DFT results

At the LAK level, ordered Ga₀.₂Al₀.₈P in Imm2, no. 44 (ε_[010] = -1%, uniaxial) shows a directionally averaged hole effective mass (harmonic mean) of 0.364 mₑ.

At the PBEsol level, Ba2ZnO3 in C2/c (remark: doubtful) shows a directionally averaged hole effective mass (harmonic mean) of 1.998 mₑ.

At the revPBE level, AlB₅N₆ in Amm2, no. 38 (remark: doubtful) shows a directionally averaged hole effective mass (harmonic mean) of 1.169 mₑ.

According to PBE, Pb2SbPO6 in Fm-3m has a directionally averaged hole effective mass (harmonic mean) of 2.100 mₑ.

At the PBE+D3 level, InGa₂AlO₆ in R3, no. 146 (remark: doubtful) shows a directionally averaged hole effective mass (harmonic mean) of 1.648 mₑ.

At the PBEsol level, Zn₂Sn₃O₈ in C2/m, no. 12 (remark: doubtful) shows a directionally averaged hole effective mass (harmonic mean) of 2.442 mₑ.

According to PBE+D3(BJ), SrMg₂As₂ in P3̄m1, no. 164 has a directionally averaged hole effective mass (harmonic mean) of 0.242 mₑ.

At the WC level, Pb3S2Se in I4/mmm (+2.4% biaxial strain in the (001) plane) shows a directionally averaged hole effective mass (harmonic mean) of 0.155 mₑ.

As measured, ZnTe (F-43m) has a hole mass of 0.68 m_e. At the r2SCAN level, ZnTe in P3m1, no. 156 shows a directionally averaged hole effective mass (harmonic mean) of 0.237 mₑ.

At the LDA level, ordered AlSb₀.₈As₀.₂ in I4̄, no. 82 shows a directionally averaged hole effective mass (harmonic mean) of 0.187 mₑ.

At the r2SCAN level, PbBeS₂ in P3m1, no. 156 (remark: doubtful) shows a directionally averaged hole effective mass (harmonic mean) of 0.603 mₑ.

At the PBEsol level, LiBiZr2Se6 in Pmm2 (at 0.5 GPa) shows a directionally averaged hole effective mass (harmonic mean) of 0.642 mₑ.

At the r2SCAN level, Ba₂ZrTiO₆ in Fm3̄m, no. 225 (remark: doubtful) shows a directionally averaged hole effective mass (harmonic mean) of 1.167 mₑ.

According to PBEsol, CaMg₃H₈ in Immm, no. 71 (under 6 GPa pressure) has a directionally averaged hole effective mass (harmonic mean) of 0.753 mₑ.

At the PBEsol+D3(BJ) level, K₂LiBiCl₆ in P4/mmm, no. 123 shows a directionally averaged hole effective mass (harmonic mean) of 0.218 mₑ.

At the GFN1-xTB (tight binding) level, ordered Mo₀.₇₅W₀.₂₅S₂ in Imm2, no. 44 (remark: doubtful: it relaxed to a cell whose proportions differ from the given one's by over 8%) shows a directionally averaged hole effective mass (harmonic mean) of 0.942 mₑ, a G_VRH of 27.93 GPa, an E_VRH of 71.81 GPa and a ν (Hill average) of 0.286.